Simulation summary

Within r²SCAN+rVV10, CsPt4Cd2In5 in P4/nmm is found to have an average volume per atom of 23 Å³ per atom.